Within rev-vdW-DF2//r²SCAN+rVV10, the reaction [C6H5FN]* + HfCl4 → Cl* + [C6H5FN]HfCl3 at a full inhibitor layer of FC6H4NH2 (bound by FC6H4NH2 + OH* → C6H5NF* + H2O; 3.3 per nm²), less one molecule per cell, on OH-terminated amorphous HfO₂ (6.7 OH nm⁻²) (1.19 nm² cell) (remark: not checked against measurements; from a constrained structure, not a true saddle; one patch of a glass that a learned potential made) is found to have a transition-state energy (relative to the separated reactants) of -1.00 eV and an activation barrier (from the adsorbed state) of 1.34 eV.

Within transition-state theory on rev-vdW-DF2//r²SCAN+rVV10, the reaction SiMe3(NMe2) → SiMe3* + NMe2* (SiMe3(NMe2) = (dimethylamino)trimethylsilane) on bare cubic TaN(100), distorted (1.54 nm² cell, gas at 10 Pa) (remark: this method missed its lab check on sticking probabilities; a structure isn't fully relaxed; its electronic state is in doubt; the ideal slab's distortion is peculiar to this cell; the saddle may be that of another motion) is found to have a log10 of the rate constant of the reaction from the adsorbed state in s⁻¹ (250 °C) of 8.1.

Within r²SCAN+rVV10, the reaction MoCl5 → MoCl4* + Cl* at a full inhibitor layer of benzenethiol (bound by PhSH → C6H5S* + ½ H2; 2.0 per nm²), less one molecule per cell, on bare Mo(110) (1.54 nm² cell) is found to have a reacting Mo-Cl distance at the transition state (shorter of two) of 2.93 Å, a reacting Mo-Cl distance at the transition state (longer of two) of 3.01 Å and a reacting Mo-Mo distance at the transition state of 3.75 Å.

Bis(2,4-dimethylpentadienyl)ruthenium adsorbed on a full inhibitor layer of (dimethylamino)trimethylsilane (bound by SiMe3(NMe2) → SiC5H14N* + ½ H2; 1.9 per nm²) on clean ruthenium (0001) surface (1.57 nm² cell, gas at 10 Pa) was studied in transition-state theory on rev-vdW-DF2//r²SCAN+rVV10 (remark: not checked against measurements; with estimated vibrations), where its log10 of the equilibrium fractional coverage by the intact molecule, ignoring reactions (250 °C) equals -10.1.